Crystal & Case & Theory & Remark & Standard Gibbs free energy change at 25 °C [kJ mol⁻¹] \\
\hline
aqueous conversion of [Zn(C2H6O7P2)(H2O)4] (octahedral, singlet, ligand bound by 2 phosphoryl O, protonated at alcohol O and phosphoryl O ×2) to [Zn(C2H6O7P2)(H2O)3] (trigonal bipyramidal, singlet, ligand bound by 2 phosphoryl O, protonated at alcohol O and phosphoryl O ×2) & balanced by liquid water; ligand, in any protonation state: 1-hydroxyethane-1,1-diphosphonate & ωB97M-V/SMD//B3LYP-D4 with no outer waters & not checked against measurements & -2.7 \\
aqueous conversion of [Co(C2O4)2(H2O)2]²⁻ (octahedral, quartet, ligand bound by 4 carboxyl O) to [Co(C2O4)2(H2O)]²⁻ (trigonal bipyramidal, quartet, ligand bound by 4 carboxyl O) & balanced by liquid water; ligand, in any protonation state: oxalate & LC-ωPBE-D3(BJ)/SMD//B3LYP-D4 with no outer waters & not checked against measurements & 2.3 \\
the aqueous conversion of [Ti(C4H4O6)(OH)2(H2O)2] (distorted octahedral, singlet, ligand bound by 1 alcohol O and 1 carboxyl O, protonated at alcohol O and carboxyl O) to [Ti(C4H4O6)(OH)2(H2O)] (octahedral, singlet, ligand bound by 1 alcohol OH and 2 carboxyl O, protonated at alcohol O and coordinated alcohol O) & balanced by liquid water; ligand, in any protonation state: L-tartrate & ωB97M-V/SMD//B3LYP-D4 with no outer waters & not checked against measurements & 7.8 \\
aqueous conversion of [MoO(O2)3]²⁻ (roughly pentagonal bipyramidal, singlet, ligand bound by 6 O) to [MoO(HO2)(O2)2(OH)]²⁻ (pentagonal bipyramidal, singlet, ligand bound by 5 O, protonated at O) & balanced by liquid water; ligand, in any protonation state: peroxide & LC-ωPBE-D3(BJ)/SMD//B3LYP-D4 with no outer waters & not checked against measurements & 27.1 \\
aqueous conversion of [La(HPO4)(H2O)7]⁺ (square antiprismatic, singlet, ligand bound by 1 phosphoryl O, protonated at phosphoryl O) to [La(HPO4)(H2O)7]⁺ (capped square antiprismatic, singlet, ligand bound by 2 phosphoryl O, protonated at phosphoryl O) & ligand, in any protonation state: phosphate & ωB97M-V/SMD//B3LYP-D4 with 12 explicit outer waters and a learned potential's vibrations & not checked against measurements; unsure by about 10 kJ/mol & 15.0 \\
aqueous conversion of [ReO2(O2)(OH)(H2O)] (roughly octahedral, singlet, ligand bound by 2 O) to [ReO3(HO2)] (tetrahedral, singlet, ligand bound by 1 O, protonated at O) & balanced by liquid water; ligand, in any protonation state: peroxide & ωB97M-V/SMD//B3LYP-D4 with no outer waters & not checked against measurements & -6.5 \\
the aqueous conversion of [Cu(C7H5O2)(H2O)5]⁺ (octahedral, doublet, ligand bound by 1 carboxyl O) to [Cu(C7H5O2)(H2O)3]⁺ (square pyramidal, doublet, ligand bound by 2 carboxyl O) & balanced by liquid water; ligand, in any protonation state: benzoate & LC-ωPBE-D3(BJ)/SMD//B3LYP-D4 with no outer waters & not checked against measurements & -2.9 \\
aqueous conversion of [Pb(SO4)(H2O)3] (distorted seesaw, singlet, ligand bound by 1 sulfuryl O) to [Pb(SO4)(H2O)2] (trigonal pyramidal, singlet, ligand bound by 1 sulfuryl O) & balanced by liquid water; ligand, in any protonation state: sulfate & r2SCAN-D4/SMD//B3LYP-D4 with no outer waters & not checked against measurements & 0.4 \\
aqueous conversion of [RuF3(OH)2(H2O)]²⁻ (octahedral, doublet) to [RuF3(OH)2]²⁻ (square pyramidal, quartet) & balanced by liquid water & LC-ωPBE-D3(BJ)/SMD//B3LYP-D4 with no outer waters & not checked against measurements & 25.5 \\
aqueous conversion of [B(C6H6O7)(OH)(H2O)] (tetrahedral, singlet, ligand bound by 1 alcohol O and 1 carboxyl O, protonated at carboxyl O ×2) to [B(C6H6O7)(OH)] (trigonal planar, singlet, ligand bound by 1 alcohol O and 1 carboxyl O, protonated at carboxyl O ×2) & balanced by liquid water; ligand, in any protonation state: citrate & r2SCAN-D4/SMD//B3LYP-D4 with no outer waters & not checked against measurements & -8.8 \\
aqueous conversion of [Ca(OH)2(H2O)6] (distorted dodecahedral, singlet) to [Ca(OH)2(H2O)5] (capped trigonal prismatic, singlet) & balanced by liquid water & PBE0-D3(BJ)/SMD//B3LYP-D4 with no outer waters & not checked against measurements & 1.6 \\
aqueous conversion of [Sn(C2H3N3)(H2O)3]²⁺ (distorted seesaw, singlet, ligand bound by 1 ring N, protonated at ring N) to [Sn(C2H3N3)(H2O)4]²⁺ (square pyramidal, singlet, ligand bound by 1 ring N, protonated at ring N) & balanced by liquid water; ligand, in any protonation state: 1,2,4-triazole & PBE0-D3(BJ)/SMD//B3LYP-D4 with no outer waters & not checked against measurements & 5.1 \\
aqueous conversion of [VO2(C2H4NO2)(H2O)] (distorted trigonal bipyramidal, singlet, ligand bound by 1 amine N and 1 carboxyl O) to [VO2(C2H4NO2)(H2O)2] (octahedral, singlet, ligand bound by 1 amine N and 1 carboxyl O) & balanced by liquid water; ligand, in any protonation state: glycinate & ωB97M-V/SMD//B3LYP-D4 with no outer waters & not checked against measurements & 13.9 \\
the aqueous conversion of [AsO2(HO2)2]⁻ (distorted tetrahedral, singlet, ligand bound by 2 O, protonated at O ×2) to [AsO(HO2)2(OH)2]⁻ (trigonal bipyramidal, singlet, ligand bound by 2 O, protonated at O ×2) & balanced by liquid water; ligand, in any protonation state: peroxide & PBE0-D3(BJ)/SMD//B3LYP-D4 with no outer waters & not checked against measurements & 10.0 \\
aqueous conversion of [TaO(C2H4NO2)2(OH)(H2O)] (pentagonal bipyramidal, singlet, ligand bound by 2 amine N and 2 carboxyl O) to [TaO(C2H4NO2)(C2H5NO2)(OH)2] (octahedral, singlet, ligand bound by 1 amine N and 2 carboxyl O, protonated at amine N) & balanced by liquid water; ligand, in any protonation state: glycinate & ωB97M-V/SMD//B3LYP-D4 with 12 explicit outer waters and a learned potential's vibrations & not checked against measurements; unsure by about 10 kJ/mol & 13.0 \\
the aqueous conversion of [Cu(HO2)2(H2O)3] (square pyramidal, doublet, ligand bound by 2 O, protonated at O ×2) to [Cu(HO2)2(H2O)4] (octahedral, doublet, ligand bound by 2 O, protonated at O ×2) & balanced by liquid water; ligand, in any protonation state: peroxide & ωB97M-V/SMD//B3LYP-D4 with no outer waters & not checked against measurements & 9.2 \\
aqueous conversion of [In(C2H4N4)(OH)(H2O)4]²⁺ (octahedral, singlet, ligand bound by 1 ring N, protonated at ring N) to [In(C2H4N4)(OH)(H2O)5]²⁺ (pentagonal bipyramidal, singlet, ligand bound by 1 ring N, protonated at ring N) & balanced by liquid water; ligand, in any protonation state: 3-amino-1,2,4-triazole & PBE0-D3(BJ)/SMD//B3LYP-D4 with no outer waters & not checked against measurements & 31.5 \\
aqueous conversion of [CoCl4(H2O)2]⁻ (octahedral, singlet) to [CoCl4]⁻ (tetrahedral, quintet) & balanced by liquid water & ωB97M-V/SMD//B3LYP-D4 with no outer waters & not checked against measurements; a closed shell was kept, though an open one is lower; a structure keeps a stray imaginary mode & -25.6 \\
aqueous conversion of [Ru(H2P2O7)(H2O)5]⁺ (octahedral, doublet, ligand bound by 1 phosphoryl O, protonated at phosphoryl O ×2) to [Ru(H2P2O7)(H2O)4]⁺ (octahedral, doublet, ligand bound by 2 phosphoryl O, protonated at phosphoryl O ×2) & balanced by liquid water; ligand, in any protonation state: pyrophosphate & PBE0-D3(BJ)/SMD//B3LYP-D4 with no outer waters & not checked against measurements & -12.4 \\
aqueous conversion of [MoO2(C2H4NO2)(C2H5NO2)(OH)] (distorted octahedral, singlet, ligand bound by 1 amine N and 2 carboxyl O, protonated at amine N) to [MoO2(C2H5NO2)2(OH)2] (octahedral, singlet, ligand bound by 2 carboxyl O, protonated at amine N ×2) & balanced by liquid water; ligand, in any protonation state: glycinate & PBE0-D3(BJ)/SMD//B3LYP-D4 with no outer waters & not checked against measurements & 36.6 \\
aqueous conversion of [VO(C6H5O2)(OH)(H2O)2]⁺ (distorted octahedral, singlet, ligand bound by 1 phenolic O and 1 phenolic OH, protonated at coordinated phenolic O) to [VO2(C6H6O2)(H2O)3]⁺ (octahedral, singlet, ligand bound by 1 phenolic OH, protonated at coordinated phenolic O and phenolic O) & balanced by liquid water; ligand, in any protonation state: catecholate & ωB97M-V/SMD//B3LYP-D4 with no outer waters & not checked against measurements & 31.2 \\
the aqueous conversion of [Ba(C4H4O6)(H2O)7] (distorted bicapped square antiprismatic, singlet, ligand bound by 2 alcohol OH and 1 carboxyl O, protonated at coordinated alcohol O ×2) to [Ba(C4H4O6)(H2O)5] (dodecahedral, singlet, ligand bound by 2 alcohol OH and 1 carboxyl O, protonated at coordinated alcohol O ×2) & balanced by liquid water; ligand, in any protonation state: L-tartrate & ωB97M-V/SMD//B3LYP-D4 with no outer waters & not checked against measurements & -20.3 \\
the aqueous conversion of [Sb(C2H6O7P2)(OH)(H2O)] (seesaw, singlet, ligand bound by 2 phosphoryl O, protonated at alcohol O and phosphoryl O ×2) to [Sb(C2H6O7P2)(OH)(H2O)2] (square pyramidal, singlet, ligand bound by 2 phosphoryl O, protonated at alcohol O and phosphoryl O ×2) & balanced by liquid water; ligand, in any protonation state: 1-hydroxyethane-1,1-diphosphonate & LC-ωPBE-D3(BJ)/SMD//B3LYP-D4 with no outer waters & not checked against measurements & 5.5 \\
the aqueous conversion of [Fe(C2H6O7P2)(H2O)4] (octahedral, quintet, ligand bound by 2 phosphoryl O, protonated at alcohol O and phosphoryl O ×2) to [Fe(C2H6O7P2)(H2O)5] (octahedral, quintet, ligand bound by 1 phosphoryl O, protonated at alcohol O and phosphoryl O ×2) & balanced by liquid water; ligand, in any protonation state: 1-hydroxyethane-1,1-diphosphonate & PBE0-D3(BJ)/SMD//B3LYP-D4 with no outer waters & not checked against measurements & 17.6 \\